DFT results

HSE06@PBE predicts that β-Ca3Al2N4 (+2% strain applied along the [001] axis) has a calculated minimum vertical band gap of 4.078 eV.